First-principles data

| compound | symmetry | method | long-wavelength limit of the optical refractive index n∞ | high-frequency dielectric constant | index of refraction at 589 nm | optical birefringence (λ → ∞) | double refraction for 589 nm light | Abbe number |
|---|---|---|---|---|---|---|---|---|
| HgMn(SCN)4 | I-4 | r2SCAN shifted to the HSE06 gap | 1.98 | 3.92 | 2.06 | 0.225 | 0.270 | 16 |
| LiBr·H₂O | Pmma | r2SCAN+rVV10 shifted to the HSE06 gap | 1.70 | 2.87 | 1.72 | 0.077 | 0.082 | 43 |